Computed values

CH3CHI adsorbed on Ir(111) precovered with 7.8 CO per nm², 1.03 nm² cell | optB88-vdW//rev-vdW-DF2 (remark: the same calculation in rev-vdW-DF2 missed its lab check on clean surfaces; the layer rearranges into a higher form than its reference, and a lower one may exist; an adsorbed state may be short-lived) | formation energy taking CH4(g), HI(g) and H2(g) as reference states: 1.29 eV